Crystal  Space group  Case  Theory  Remark  Result
polar orthorhombic hafnium oxide  Pca2<sub>1</sub>, No. 29  Mg–Si defect pair (Mg<sub>Hf</sub>–Si<sub>Hf</sub>), charge -3, spin 1/2, about C1 symmetry, nucleus: Mg with 6 O at 2.11 to 2.27 Å, part of the defect, 3.19 Å from the atom with the most spin  PBEsol on HSE06 geometries  the electron may be partly the host's own  N↑ − N↓ in the atom's Voronoi cell 0.004 electrons
4H-SiC  P63mc  B on Si's site next to F on C's site, 4H polytype, charge +1, spin 1/2, on the hexagonal site of Si and the quasi-cubic site of C, about C1 symmetry, nucleus: Si with 3 C at 1.84 to 1.85 Å, with the most spin  PBEsol on HSE06 geometries  this charge is never the stable one  N↑ − N↓ in the atom's Voronoi cell 0.330 electrons
wurtzite aluminum nitride  P6<sub>3</sub>mc, No. 186  Y–vacancy defect pair (Y<sub>Al</sub>–Va<sub>Al</sub>), charge 0, spin 3/2, about Cs symmetry, nucleus: Al with 4 N at 1.87 to 1.88 Å, 1.88 Å from the atom with the most spin, mean of 2 alike  HSE06  -  N↑ − N↓ in the atom's Voronoi cell 0.001 electrons; s contribution to the site's PAW-sphere spin magnetisation -0.003 electrons; site-projected net spin of p character (PAW sphere) -0.005 electrons; integrated d spin density inside the atomic PAW sphere 0.005 electrons
diamond-cubic Ge  Fd-3m  Hg on Ge's site, at the measured lattice, charge -1, spin 1/2, about Cs symmetry, nucleus: Hg with 4 Ge at 2.50 to 2.59 Å, part of the defect, 2.59 Å from the atom with the most spin  DD-PBE0 on HSE06 geometries  probably depends on the cell's size; sensitive to the k-mesh  N↑ − N↓ in the atom's Voronoi cell 0.083 electrons
c-silicon  -  Be at an interstitial site (Be<sub>i</sub>), charge +1, spin 1/2, about D3d symmetry, nucleus: Si with 4 Si at 2.35 to 2.36 Å, 5.24 Å from the atom with the most spin, mean of 12 alike  DD-PBE0 on HSE06 geometries  -  N↑ − N↓ in the atom's Voronoi cell 0.008 electrons
HZO  Pc, No. 7  N–N defect pair (N<sub>O</sub>–N<sub>O</sub>), polar orthorhombic phase, Hf and Zr in alternate (001) planes, charge +3, spin 1/2, on the O site with 2 Hf and 1 Zr at a mean 2.11 Å and the O site with 2 Hf and 2 Zr at a mean 2.19 Å, about C1 symmetry, nucleus: Hf with 6 O at 1.96 to 2.35 Å and 2 N at 2.21 to 2.70 Å, 2.7 Å from the atom with the most spin  r²SCAN on HSE06 geometries  -  N↑ − N↓ in the atom's Voronoi cell 0.032 electrons
carbon  Fd-3m, No. 227  S–Si defect pair (S<sub>C</sub>–Si<sub>C</sub>), charge -1, spin 1/2, about Cs symmetry, nucleus: C with 4 C at 1.53 to 1.55 Å, 2.36 Å from the atom with the most spin, mean of 2 alike  r²SCAN on HSE06 geometries  -  N↑ − N↓ in the atom's Voronoi cell 0.018 electrons
HfSiO4  I41/amd  F on O's site next to Y on Hf's site, charge +1, spin 1/2, about Cs symmetry, nucleus: Hf with 8 O at 2.04 to 2.27 Å, 2.27 Å from the atom with the most spin  HSE06  -  N↑ − N↓ in the atom's Voronoi cell -0.009 electrons; site-projected net spin of p character (PAW sphere) -0.001 electrons; integrated d spin density inside the atomic PAW sphere -0.008 electrons
rutile tin dioxide  P4<sub>2</sub>/mnm, No. 136  In–In defect pair (In<sub>Sn</sub>–In<sub>Sn</sub>), charge +1, spin 3/2, about C1 symmetry, nucleus: Sn with 6 O at 2.01 to 2.17 Å, 3.79 Å from the atom with the most spin  PBEsol on HSE06 geometries  a lower, rearranged state exists; a state with opposed spins is lower; the ground state is unsure; not a gapped ground state in this method  N↑ − N↓ in the atom's Voronoi cell -0.006 electrons
hexagonal germanium dioxide  -  F–H defect pair (F<sub>O</sub>–H<sub>i</sub>), charge +1, spin 1/2, about C1 symmetry, nucleus: F with 1 Ge at 1.72 Å, part of the defect, 3.08 Å from the atom with the most spin  r²SCAN on HSE06 geometries  this charge is never the stable one  N↑ − N↓ in the atom's Voronoi cell 0.001 electrons
zinc-blende SiGe  -  Ni replacing Si (Ni<sub>Si</sub>), an ordered alloy, charge +1, spin 1/2, about C3v symmetry, nucleus: Si with 4 Ge at 2.39 to 2.41 Å, 3.94 Å from the atom with the most spin, mean of 3 alike  PBEsol on HSE06 geometries  sensitive to the k-mesh  N↑ − N↓ in the atom's Voronoi cell 0.032 electrons
hexagonal La2O3  P-3m1  Sn on La's site, charge 0, spin 1/2, about C3v symmetry, nucleus: Sn with 4 O at 2.09 to 2.10 Å, part of the defect and with the most spin  PBEsol on HSE06 geometries  this charge is never the stable one  N↑ − N↓ in the atom's Voronoi cell 0.390 electrons
baddeleyite (zirconia)  -  Ti–Y defect pair (Ti<sub>Zr</sub>–Y<sub>Zr</sub>), charge 0, spin 1/2, about C1 symmetry, nucleus: Y with 7 O at 2.16 to 2.47 Å, part of the defect, 4.61 Å from the atom with the most spin  HSE06  a lower, rearranged state exists  N↑ − N↓ in the atom's Voronoi cell 0.004 electrons; s contribution to the site's PAW-sphere spin magnetisation 0.001 electrons; site-projected net spin of p character (PAW sphere) 0.004 electrons; integrated d spin density inside the atomic PAW sphere 0.002 electrons; f component of the site's PAW-sphere spin magnetisation 0.001 electrons
sapphire (alumina)  -  Ir at an interstitial site (Ir<sub>i</sub>), charge -2, spin 1/2, about C1 symmetry, nucleus: Ir with 4 Al at 2.21 to 2.53 Å and 4 O at 2.28 to 2.51 Å, part of the defect and with the most spin  HSE06  a lower, rearranged state exists  N↑ − N↓ in the atom's Voronoi cell 0.662 electrons; s contribution to the site's PAW-sphere spin magnetisation 0.363 electrons; site-projected net spin of p character (PAW sphere) 0.003 electrons; integrated d spin density inside the atomic PAW sphere 0.570 electrons; f component of the site's PAW-sphere spin magnetisation 0.001 electrons
zinc-blende gallium phosphide  -  Te–vacancy defect pair (Te<sub>P</sub>–Va<sub>Ga</sub>), charge +1, spin 3/2, about C3v symmetry, nucleus: P with 4 Ga at 2.36 Å, 3.79 Å from the atom with the most spin, mean of 6 alike  HSE06  the ground state is unsure  N↑ − N↓ in the atom's Voronoi cell 0.045 electrons; s contribution to the site's PAW-sphere spin magnetisation 0.002 electrons; site-projected net spin of p character (PAW sphere) 0.028 electrons